The initial uptake of tetrakis(dimethylamido)hafnium after the inhibitor bis(dimethylamino)dimethylsilane (100 Pa; a full layer wherever it stays) on bare W(110) versus hydroxylated monoclinic ZrO2(-111), with 4.5 bridging OH per nm² (precursor at 10 Pa) was studied in transition-state theory on optB88-vdW//r2SCAN+rVV10 (no better than guessing on published processes) (remark: r2SCAN+rVV10 missed its lab check on sticking probabilities; first steps on ideal surfaces, not a film's selectivity; this approach missed its lab check on selectivity; uptake on W(110) may be too high; uptake on ZrO2 may be too low), where its log10 of the uptake rate on W(110) over that on ZrO2 (150 °C) equals 32.3 and its log10 of the uptake rate on W(110) over that on ZrO2 (250 °C) equals 26.4.